AcHFI [No. 160] by rVV10 → electron band mass 0.90 m₀
Al2AgCuO4 [No. 166], (2,2) superlattice by DFT-r2SCAN → electron band mass 1.19 m₀